[r²SCAN] InBAlAs3 [Imm2], neutral Al interstitial, 30-atom cell, from the pure elements (remark: doubtful: it includes the strain energy of another functional's geometry): defect formation energy = 1.90 eV
[r²SCAN] modified-fluorite ruthenia, neutral point defect V_Ru, 24-atom simulation cell, O-rich chemical potentials (remark: doubtful: it includes the strain energy of another functional's geometry): defect formation energy = 1.48 eV
[PBE+D3(BJ)] MoSSe [#187], neutral point defect V_S, 24-atom cell, chemical potentials of the pure elements: defect formation energy = 3.52 eV
[PBE+D3(BJ)] WCrS2Se2 [#156], neutral point defect V_S (next to 3 W), 24-atom cell, chemical potentials of the pure elements: defect formation energy = 3.41 eV